formula  symmetry  system  theory  strain normal to the (001) plane [%]
Sr2FeO3F  P4/nmm  -0.5% biaxial strain in the (001) plane  DFT (PBE)  0.382
Sr₂ZrRuO₆  I4/m  (001)-plane biaxial strain: +1%  DFT (PBEsol)  -0.537
CuAu-I ordered Ga₀.₅In₀.₅As  P4̄m2  (001)-plane biaxial strain: +1%  DFT (PBEsol)  -1.025
LaRu₂Cd₂B  P4/mmm  (001)-plane biaxial strain: +1.5%  DFT (PBEsol)  -1.385